Simulation summary

Formula & System & Functional & Remark & Result \\
\hline
amorphous Ga-Zn-O with Ga:Zn = 1:5 & O atom (bonded to 1 Ga and 3 Zn at 1.88 to 2.07 Å), quenched structure 5, no defects & r2SCAN meta-GGA & such values missed their lab check; a learned potential made the glass & C_Q(¹⁷O) -2.65 MHz; η (EFG) 0.58 \\
amorphous Ga-Zn oxide (Ga:Zn = 2:1) & O atom (bonded to 3 Ga at 1.84 to 1.96 Å), defect-free, quenched sample 8 & HSE06 on r2SCAN geometries & such values missed their lab check; a learned potential made the glass & C_Q(¹⁷O) 4.96 MHz \\
non-crystalline In–Ga–Zn oxide with [In]:[Ga]:[Zn] = 2:1:3 & O atom (bonded to 3 In and 1 Zn; 3.77 Å from the defect) at an O vacancy holding one H (charge -1; as H on metal; the missing O was bonded to 2 In and 2 Zn; nearest metals Zn at 1.8 Å, Zn at 1.9 Å, In at 2.4 Å, In at 3.1 Å and Zn at 3.5 Å) & LAK on r2SCAN geometries & such values missed their lab check; a learned potential made the glass; the structure isn't a minimum in HSE06; it may ionize in a larger cell; metals trap two of the electrons, and in HSE06 such forms are almost never as stable as charge +1 & C_Q(¹⁷O) 2.53 MHz \\
amorphous In-Zn-O with In:Zn = 2:1 & O atom (bonded to 3 In and 1 Zn; 3.95 Å from the defect) at an O vacancy (charge 0; the missing O was bonded to 3 In; nearest metals In at 1.6 Å, In at 2.0 Å, In at 2.1 Å, Zn at 3.6 Å and Zn at 3.6 Å) & LAK on r2SCAN geometries & such values missed their lab check; a learned potential made the glass & C_Q(¹⁷O) 5.10 MHz \\
amorphous In-Ga oxide (In:Ga = 1:2) & O atom (neighbours Ga at 1.85 Å (which has 4 O), Ga at 1.93 Å (5 O), Ga at 1.93 Å (5 O); 3.09 Å from the defect) at an O vacancy (charge 0; the missing O was bonded to 3 Ga; nearest metals Ga at 1.6 Å, Ga at 1.7 Å, Ga at 2.3 Å, Ga at 2.9 Å and Ga at 3.1 Å) & HSE06 on r2SCAN geometries & such values missed their lab check; a learned potential made the glass & C_Q(¹⁷O) 5.66 MHz; η (EFG) 0.77 \\
non-crystalline In–Ga–Zn oxide with [In]:[Ga]:[Zn] = 3:1:1 & O atom (bonded to 4 In at 2.15 to 2.34 Å), quenched structure 6, no defects & r2SCAN meta-GGA & such values missed their lab check; a learned potential made the glass & C_Q(¹⁷O) 3.78 MHz; η (EFG) 0.43 \\
amorphous In-Zn-O with In:Zn = 1:2 & O atom (bonded to 1 In and 3 Zn at 1.97 to 2.16 Å) (the lower in coupling of 2 such), quenched structure 4, no defects & r2SCAN meta-GGA & such values missed their lab check; a learned potential made the glass & C_Q(¹⁷O) -2.55 MHz; η (EFG) 0.82 \\
non-crystalline In–Ga–Zn oxide with [In]:[Ga]:[Zn] = 1:4:1 & O atom (bonded to 2 Ga and 1 Zn at 1.81 to 2.04 Å), quenched structure 6, no defects & HSE06 on r2SCAN geometries & such values missed their lab check; a learned potential made the glass & C_Q(¹⁷O) 5.11 MHz \\
non-crystalline In–Ga–Zn oxide with [In]:[Ga]:[Zn] = 2:3:1 & O atom (bonded to 3 In and 1 Ga; 3.16 Å from the defect) at an O vacancy (charge 0; the missing O was bonded to 1 In, 1 Ga and 1 Zn; nearest metals In at 1.8 Å, Ga at 2.0 Å, Zn at 2.2 Å, In at 3.3 Å and In at 3.5 Å) & HSE06 on r2SCAN geometries & such values missed their lab check; a learned potential made the glass; includes a lasting rearrangement of the glass & C_Q(¹⁷O) 2.89 MHz \\
non-crystalline In–Ga–Zn oxide with [In]:[Ga]:[Zn] = 1:3:2 & O atom (bonded to 1 In, 1 Ga and 1 Zn; 3.07 Å from the defect) at an O vacancy holding one H (charge +1; as H on metal; the missing O was bonded to 2 In and 1 Ga; nearest metals In at 1.9 Å, In at 2.1 Å, Ga at 2.8 Å, Zn at 3.3 Å and Ga at 3.4 Å) & r2SCAN meta-GGA & such values missed their lab check; a learned potential made the glass & C_Q(¹⁷O) -4.08 MHz; η (EFG) 0.75 \\
amorphous In-Zn-O with In:Zn = 5:1 & O atom (bonded to 4 In; 3.60 Å from the defect) at an O vacancy (charge 0; the missing O was bonded to 3 In; nearest metals In at 1.5 Å, In at 1.9 Å, In at 2.7 Å, In at 2.8 Å and Zn at 2.9 Å) & HSE06 on r2SCAN geometries & such values missed their lab check; a learned potential made the glass & C_Q(¹⁷O) 2.25 MHz \\
non-crystalline In–Ga–Zn oxide with [In]:[Ga]:[Zn] = 1:3:6 & O atom (bonded to 2 Ga and 1 Zn; 3.79 Å from the defect) at interstitial H (charge -1; as H on metal; nearest metals Zn at 1.7 Å, Ga at 1.9 Å, Zn at 2.1 Å, Ga at 2.4 Å and Zn at 2.9 Å) & LAK on r2SCAN geometries & such values missed their lab check; a learned potential made the glass; usually not the lowest form at this charge & C_Q(¹⁷O) 4.44 MHz \\
amorphous In-Ga oxide (In:Ga = 3:1) & O atom (bonded to 1 In and 2 Ga; 3.04 Å from the defect) at an O vacancy (charge +2; the missing O was bonded to 3 In and 1 Ga; nearest metals Ga at 2.0 Å, In at 2.3 Å, In at 2.7 Å, In at 2.8 Å and In at 3.1 Å) & HSE06 on r2SCAN geometries & such values missed their lab check; a learned potential made the glass & C_Q(¹⁷O) 5.80 MHz \\
amorphous Ga-Zn-O with Ga:Zn = 5:1 & O atom (bonded to 3 Ga; 2.87 Å from the defect) (the higher in coupling of 2 such) at an O vacancy holding one H (charge +1; as H on metal; the missing O was bonded to 3 Ga and 1 Zn; nearest metals Ga at 1.7 Å, Ga at 2.1 Å, Ga at 2.3 Å, Zn at 2.8 Å and Ga at 3.5 Å) & r2SCAN meta-GGA & such values missed their lab check; a learned potential made the glass & C_Q(¹⁷O) 6.13 MHz; η (EFG) 0.29 \\
amorphous In-Ga-Zn oxide (In:Ga:Zn = 3:2:1) & O atom (neighbours Ga at 1.88 Å (which has 4 O), Zn at 1.95 Å (4 O), In at 2.24 Å (5 O); 3.81 Å from the defect) at an O vacancy holding one H (charge -1; as H on metal; the missing O was bonded to 4 In; nearest metals In at 1.9 Å, In at 2.1 Å, In at 2.4 Å, In at 2.9 Å and Ga at 3.5 Å) & HSE06 on r2SCAN geometries & such values missed their lab check; a learned potential made the glass; it may ionize in a larger cell; metals trap two of the electrons, and in HSE06 such forms are almost never as stable as charge +1 & C_Q(¹⁷O) 6.28 MHz; η (EFG) 0.63 \\
amorphous Ga-Zn oxide (Ga:Zn = 1:2) & O atom (bonded to 1 Ga and 2 Zn at 1.84 to 2.03 Å), defect-free, quenched sample 6 & r2SCAN meta-GGA & such values missed their lab check; a learned potential made the glass & C_Q(¹⁷O) 3.97 MHz; η (EFG) 0.70 \\
amorphous In-Ga-O with In:Ga = 1:5 & O atom (bonded to 3 Ga; 2.77 Å from the defect) at an O vacancy holding one H (charge -1; as H on metal; the missing O was bonded to 1 In and 2 Ga; nearest metals Ga at 1.7 Å, In at 1.9 Å, Ga at 2.1 Å, Ga at 3.1 Å and Ga at 3.6 Å) & LAK on r2SCAN geometries & such values missed their lab check; a learned potential made the glass; metals trap two of the electrons, and in HSE06 such forms are almost never as stable as charge +1 & C_Q(¹⁷O) 5.77 MHz \\
amorphous Ga-Zn oxide (Ga:Zn = 1:1) & O atom (bonded to 1 Ga and 2 Zn; 2.72 Å from the defect) at interstitial H (charge -1; as H on metal; nearest metals Zn at 1.7 Å, Zn at 1.7 Å, Ga at 3.1 Å, Ga at 3.2 Å and Ga at 3.4 Å) & r2SCAN meta-GGA & such values missed their lab check; a learned potential made the glass; usually not the lowest form at this charge & C_Q(¹⁷O) 4.55 MHz; η (EFG) 0.48 \\
amorphous In-Ga-O with In:Ga = 2:1 & O atom (bonded to 3 In and 1 Ga at 1.90 to 2.35 Å), quenched structure 4, no defects & r2SCAN meta-GGA & such values missed their lab check; a learned potential made the glass & C_Q(¹⁷O) -2.41 MHz; η (EFG) 0.81 \\